{"formula": "PtTiSnSe6", "sg": "P-31c, trigonal", "xc": "rSCAN", "remark": "doubtful: it includes the strain energy of another functional's geometry", "energy relative to the P312 ordering [meV atom⁻¹]": -1.895}
{"formula": "RbCaSbBr6", "sg": "P-31m", "xc": "AM05", "energy relative to the P312 ordering [meV atom⁻¹]": 57.88}
{"formula": "CdGeTeO6", "sg": "P-31c, trigonal", "xc": "DFT-PBEsol", "energy relative to the P312 ordering [meV atom⁻¹]": -0.294}
{"formula": "MoZrHfS6", "sg": "P-31m, trigonal", "xc": "TPSS", "remark": "doubtful: it includes the strain energy of another functional's geometry", "energy relative to the P312 ordering [meV atom⁻¹]": -21.19}